DFT results

Task: estimate the r²SCAN result for ErPaN2Se (I4mm).
Answer: distance to the next valence band 0.00 eV

Q: What does r²SCAN+rVV10 give for Cs2La2TeS3 (P3m1)?
A: The distance to the next valence band is 0.00 eV.

Q: What does r²SCAN give for NaAgCdS2 (P3m1)?
A: The distance to the next valence band is 0.00 eV.

Q: What does r²SCAN give for Zn8Se7S (F-43m)?
A: The distance to the next valence band is 0.00 eV.

Q: What does r²SCAN+rVV10 give for Cs2Ce2S5 (Cmce)?
A: The distance to the next valence band is 0.00 eV.

Task: estimate the r²SCAN result for Hf2Ni2GaBi (I-42d).
Answer: distance to the next valence band 0.00 eV

Q: What does r²SCAN+rVV10 give for C21H14F2O2 (P-1)?
A: The distance to the next valence band is 0.08 eV.

Q: What does r²SCAN give for Ca2NAt (R-3m)?
A: The distance to the next valence band is 0.00 eV.

Task: estimate the r²SCAN result for NaVWO6 (Cm).
Answer: distance to the next valence band 0.06 eV

Q: What does r²SCAN give for Ba2Be2O(BO3)2 (P-6c2)?
A: The distance to the next valence band is 0.00 eV.

Q: What does r²SCAN+rVV10 give for C11H11IN2O2 (P-1)?
A: The distance to the next valence band is 0.26 eV.

Task: estimate the r²SCAN+rVV10 result for Rb2TlGaBr4 (P2/m).
Answer: distance to the next valence band 0.13 eV